Computed values

Crystal	Symmetry	Method	Formation energy per atom [eV/atom]
Cs2PuI4Cl2	C2/m	r²SCAN+U	-1.72
WAs2	Cmc21	r²SCAN	-0.01
La2AgSb4	P-4m2	r²SCAN+rVV10	-0.87
La2Zn5Pb	Cmcm	r²SCAN	-0.47
Hf2SnC	R-3m	r²SCAN	-0.77
Hg7O3Cl2	Pbcm	r²SCAN	-0.46
Cs2Co(CO3)2	C2/m	r²SCAN+U+rVV10	-1.69
NpP2IO8	P-1	r²SCAN	-2.31
La8As3TeSe4	R-3m	r²SCAN+rVV10	-2.09
Ti6Ru5Rh	Immm	r²SCAN	-0.83
ThPu2O6	P-3m1	r²SCAN+U	-3.83
PdCu4Au3	Pmma	r²SCAN	-0.09
Cr4Ge2CN	P-3m1	r²SCAN	-0.20
Mg3Rh8B6	Fmmm	r²SCAN	-0.49
CaY3Ni14	R3m	r²SCAN	-0.28
FeNi7	Fm-3m	r²SCAN	-0.05